Crystal, Space group, System, Theory, Remark, Result
C₁₀H₁₂Sb₂O₄, P-1, -, HSE06+D3, -, mean atomic volume 12.2 Å³ per atom
TiSiC₂, R3m, -, r2SCAN+rVV10, -, theoretical VBM–CBM gap 0.00 eV
CuAgCo₂, Pmma, -, DFT-r2SCAN, -, net magnetic moment μ 0.91 μB per atom
Al5P2As2Sb, C2, -, MACE-MPA-0 (machine-learned potential), -, Voigt–Reuss–Hill shear modulus 37.62 GPa; aggregate Young's modulus Y (VRH) 97.74 GPa; polycrystalline Poisson's ratio ν (Hill average) 0.299; HV (empirical estimate) 5.680 GPa; longitudinal acoustic velocity (polycrystalline average) 6.261 km s⁻¹; polycrystalline shear wave velocity 3.352 km s⁻¹
NaBrF₂, R-3m, pressure: 5 GPa, PET-MAD-S 1.6 (machine-learned potential), -, mean atomic volume 15.9 Å³ per atom
BiYTl₂S₄, P2/m, -, DFT-PBEsol, doubtful, static dielectric constant ε0 41.1
LaMg₄Sr₃, P4/mmm, -, DFT-PBEsol, -, mean atomic volume 33.7 Å³ per atom
W₂TaHfC₄, C2/m, (001) in-plane biaxial strain of +1.6%, DFT-r2SCAN, -, mean atomic volume 11.3 Å³ per atom